At the r2SCAN level, orthorhombic CdZn5O6 [C222] shows a density of 5.951 g/cm³, a mean distance to the nearest neighbour of 1.992 Å, a lattice constant a of 4.645 Å, a lattice constant b of 13.85 Å, a lattice constant c of 4.643 Å and a mean distance from the Cd site to its 4 nearest neighbours of 2.173 Å.
At the BEEF-vdW level, monoclinic ordered Mg0.5Zn0.5Se0.5S0.5 [Cc] shows an energy of mixing from MgZnSe2 and MgZnS2 in the I-42d structure of 5.493 meV/atom.
According to HSE06, orthorhombic SrPtO3 [Imma] (biaxially strained by -2% in the (100) plane) has a calculated band gap of 1.33 eV.
According to WC, rhombohedral LaCoCu2 [R3m] has a density of states within about 0.2 eV of the Fermi level of 0.907 states/eV per atom and a mean Fermi velocity of 2.745 10⁵ m/s.
According to HSE06, tetragonal PtNiCu2 [I-4m2] (remark: doubtful) has a mean Fermi velocity of 3.324 10⁵ m/s.
At the PBEsol level, rhombohedral TlSnI3 [R-3] shows a lattice constant a of 8.098 Å, a lattice constant c of 23.01 Å, a density of 5.365 g/cm³ and a mean distance to the nearest neighbour of 3.182 Å.
At the HSE06 level, monoclinic ordered Sn0.25Si0.75O2 [C2/m] (in the unit cell of GeSi3O8) shows a calculated smallest direct gap of 6.660 eV.
At the PET-OMAD-S (machine-learned potential) level, Co2PtNiAlSi [I212121] (-1.5% biaxial strain in the (100) plane) shows a volume of 13.0 Å³ per atom.